Simulation summary

r2SCAN+rVV10 run on K2HfSe3 (space group Cmcm) finished: m*_h,∥c = 0.35 m0, hole effective mass along b = 0.72 m0, hole effective mass along [100] = 13 m0
r2SCAN+rVV10 run on CsSr2YBr8 (space group P2/m, no. 10) finished: hole mass 16° off the bc-plane normal = 0.67 m0, hole effective mass at 16° from the c axis = 5.9 m0
DFT (r2SCAN) run on MoN2 (space group P63/mmc, no. 194) finished: hole effective mass m_h* in the (001) plane = 0.53 m0, m*_h,∥c = 0.47 m0
DFT (r2SCAN) run on Li3DyBi2S6 (space group C2/m, no. 12) finished: hole band mass in a direction inclined at 10° to [100] = 0.23 m0, hole eff. mass (10° from ab-plane normal) = 0.91 m0, hole effective mass along b = 1.2 m0
DFT (r2SCAN) run on KNa3MoO5 (space group C2/m) finished: hole effective mass along [100] = 3.1 m0, hole effective mass along b = 24 m0
r2SCAN+rVV10 run on C24H36N2O6 (space group P-1) finished: m*_h,∥c = 2.6 m0, effective mass of holes in a direction inclined at 20° to [1−10] = 31 m0
r2SCAN+U run on CaMoSbO6 (space group C2/c) finished: effective mass of holes in a direction inclined at 7° to [10−1] = 5.5 m0, hole effective mass along b = 9.2 m0, effective mass of holes in a direction inclined at 28° to [101] = 18 m0
r2SCAN+rVV10 run on NaSeO2 (space group P2/c, no. 13) finished: m*_h (∥ [101]) = 0.76 m0, hole effective mass along b = 9.3 m0, effective mass of holes in a direction inclined at 3° to [10−1] = 11 m0
DFT (r2SCAN) run on double perovskite Sr2YbSbO6 finished: hole effective mass along b = 4.3 m0, hole eff. mass (7° from ab-plane normal) = 4.6 m0, hole band mass in a direction inclined at 7° to [100] = 6.6 m0
DFT (r2SCAN) run on RbCoZnH6 (space group P312, no. 149) finished: hole effective mass m_h* in the (001) plane = 5.8 m0, m*_h,∥c = 18 m0
r2SCAN+U run on MnIn2VCl6 (space group P-1) finished: hole mass m_h at 8° off the b-axis = 3.8 m0, hole band mass in a direction inclined at 8° to [100] = 3.8 m0, effective mass of holes along c* = 6.2 m0
DFT (r2SCAN) run on In7Cr9S24 (space group Cm, no. 8) finished: m*_h,∥c = 1.1 m0, effective mass of holes normal to the (100) plane = 16 m0